Simulation summary

RuGe2 [I4/mcm] by r²SCAN → ρ 8.789 g cm⁻³, mean nearest-neighbour distance 2.547 Å, cell parameter a 5.797 Å, lattice parameter c 5.539 Å, average distance from the Ge site to its 15 nearest neighbors 2.992 Å